Calculated properties

| compound | space group | system | functional | remark | result |
|---|---|---|---|---|---|
| MoSeTe | P6_3mc | - | GLLB-SC | - | electron effective mass 0.54 m_e |
| Ta5Si3 | Fmmm | neutral Ta vacancy (4-fold site), 32-atom cell, Si-rich | PBEsol | - | formation energy 1.69 eV |
| Mg2Li3 | P3m1 | copper atom occupying a lithium lattice site (CuLi) (site 2 of 6), 1 in 24 | PBEsol | - | substitution energy 0.53 eV |
| ordered TiSi0.5Ge0.5 | C2/m | neutral silicon-on-titanium antisite defect (SiTi), 28-atom cell | LDA | - | density of states within about 0.4 eV of the Fermi level 0.623 states/eV per atom |
| Al2InP2As | P3m1 | cadmium atom occupying an indium lattice site (CdIn), 25% Cd | PBEsol | doubtful: the moment doesn't fit the electron count, so bands are partly filled on this k-mesh | net spin moment of the cell 0.555 μB; largest spin moment on one atom 0.062 μB |
| ordered Sn0.375Si0.125Ge0.5 | P-43m | - | PBE | - | volume 27.8 Å³/atom |
| cesium silver bismuth bromide | P4/mmm | - | PET-OMAD-S (machine-learned potential) | - | formation energy -1.19 eV/atom |
| PbGe3Se4 | I4/mmm | - | rev-vdW-DF2 | - | formation energy -0.29 eV/atom |
| (11-20) ordered AlAs0.5Sb0.5 surface | R3m | 4.2 Å film | PBEsol | doubtful: it includes the strain energy of another functional's geometry | surface energy 0.59 J/m2 |
| HgS | - | (110) film, about 10 Å thick | HSE06@PBE | - | electron affinity 4.79 eV |
| BiSbTe4 | C2/m | (010) surface, 4.6 Å film | PBEsol | - | mean distance to the nearest neighbour 2.811 Å; distance between the film's outermost nuclei 2.432 Å; shortest distance between two atoms 2.763 Å |
| SnGe2Sb6S3Te9 | Cm | - | PET-OMat-S (machine-learned potential) | doubtful: it includes the strain energy of another functional's geometry | formation energy -0.15 eV/atom |